hydroxylated α-cristobalite SiO₂(101) (single silanols, 4.9 OH/nm²), reaction O-BCl2* + H2 → O-BHCl* + HCl (co-reactant's ligand exchange; following O-H* + BCl3 → O-BCl2* + HCl; the grafted B is bonded to one O of the surface), in-plane supercell area of 1.63 nm² / RPBE//r2SCAN+rVV10 (remark: not checked against measurements) / reactant Ead (negative for exothermic adsorption) 0.05 eV / energy of reaction ΔEr (reactants and products both separated) 0.45 eV / net energy change for adsorption plus surface reaction, starting from separated reactants and excluding product desorption 0.32 eV / desorption energy of the gaseous byproduct 0.13 eV
(2×1) Ge(100) with one fluorine atom chemisorbed on each atom of the surface dimers, etch step (*Ge)GeF3 + HF(g) → *GeH + GeF4(g) (HF breaking the last Ge-Ge back bond; once the site has reacted with 2 F2), simulation cell of 1.28 nm² / HSE06-D3(BJ)//r2SCAN+rVV10 with a ωB97M-V cluster correction (remark: not checked against measurements) / initial-state adsorption energy Ead (negative for binding) -0.57 eV